Calculated properties

potassium zinc phosphide KZnP in P63/mmc, (11-20) surface plane, 6.1 Å thick film | r2SCAN meta-GGA | ionization potential (IP) 4.07 eV
BaPo in Fm-3m, (110) surface, 7.5 Å film | r²SCAN+D4+SOC | ionization potential (IP) 3.21 eV
cesium calcium indium bromide CsCaInBr6 in P312, (11-20) surface plane, 7.2 Å thick film | r2SCAN meta-GGA | ionization potential (IP) 7.09 eV
gold thallium bromide AuTlBr4 in C2/m, nanosheet, 1-layer | r2SCAN meta-GGA | ionization potential (IP) 6.81 eV
sodium lithium telluride NaLiTe in Pnma, (100) surface plane, 11.4 Å thick film | HSE06 hybrid DFT | ionization potential (IP) 5.88 eV
rubidium gold silicide RbAu3Si in R3m, (11-20) surface plane, 6.8 Å thick film | TASK | ionization potential (IP) 3.38 eV
lead tin telluride PbSnTe2 in R3m, (11-20) surface plane, 4.4 Å thick film | HSE06 hybrid DFT | ionization potential (IP) 5.11 eV
cubic BAs(110) surface in F-43m, 11.8 Å thick film | LAK | ionization potential (IP) 5.40 eV
ScBiTe3 in R3m, sheet, 1 layer | DFT-LDA (remark: doubtful) | ionization potential (IP) 6.13 eV
InGa4PSb4 in R3m, (11-20) surface, 4.3 Å film | GGA-PBEsol | ionization potential (IP) 4.97 eV
cesium beryllium phosphide Cs4BeP2 in R-3m, (10-10) surface plane, 5.2 Å thick film | HLE16 | ionization potential (IP) 1.49 eV
2H-CuAlO2 in P63/mmc, (10-10) surface, 12.3 Å film | N12-SX | ionization potential (IP) 5.20 eV
cesium oxide CsO in Cmce, (110) surface plane, 8.0 Å thick film | GGA-PBEsol | ionization potential (IP) 2.00 eV
rubidium silver gold hydride Rb2AgAuH6 in I4/mmm, (100) surface plane, 11.7 Å thick film | WC | ionization potential (IP) 4.71 eV
Pb4SnSSe4(110) surface in I4/m, 13.5 Å thick film | DFT-LDA | ionization potential (IP) 4.73 eV
CsSrBr3 in R3c, (11-20) surface, 4.2 Å film | SCAN+rVV10 | ionization potential (IP) 6.47 eV
calcium bismuth fluoride Ca2BiF in P4/nmm, (001) surface plane, 8.8 Å thick film | SCAN+rVV10 | ionization potential (IP) 3.27 eV
cesium bismuth fluoride CsBi2F7, thin film exposing the (100) face, ca. 7 Å thick, in the ordered crystal's own setting, outermost F sites occupied by H | HSEsol | ionization potential (IP) 7.37 eV
aluminum gallium nitride AlGaN2 in P3m1, (11-20) surface plane, 4.7 Å thick film | DFT-LDA | ionization potential (IP) 5.72 eV
WSTe, nanosheet | DFT-LDA | ionization potential (IP) 5.25 eV
SrAc2S2H4 in I4/mmm, (100) surface, 4.2 Å film | r2SCAN meta-GGA | ionization potential (IP) 4.37 eV
ScBiO3 in Pnma, (100) surface, 11.7 Å film | SOGGA | ionization potential (IP) 5.49 eV
BaCF(010) surface in C2/m, 8.7 Å thick film | HISS | ionization potential (IP) 5.39 eV
potassium lithium zinc telluride KLiZnTe2 in C2/m, (100) surface plane, 18.0 Å thick film | optB86b-vdW | ionization potential (IP) 4.28 eV